Calculated properties

Crystal, Space group, Method, Result
SrIn2P2, #194, r²SCAN+rVV10, E_f -0.8 eV/atom
RbAgTe, P63/mmc, r2SCAN meta-GGA, density ρ 5.15 g/cm3; E_hull (compound itself excluded from the hull) -49 meV atom⁻¹; cohesive energy (E_coh) 2.73 eV/atom
GdIrP, #109, r2SCAN meta-GGA, average volume per atom 19 Å³ per atom
Li7Mn3P5, #5, r2SCAN meta-GGA, calculated bandgap 0.0 eV